First-principles data

rock-salt BaTe (110) (space group Fm-3m) (9.8 Å slab) was studied in PET-OMAD-S+D3(BJ) (machine-learned potential), where its surface energy σ equals 0.7 J/m2.

A (100) film of PdNi5 (about 8 Å thick ({110} on the underlying cubic axes), with Pt for the outermost Ni) was studied in PBEsol, where its vacuum work function equals 5.5 eV.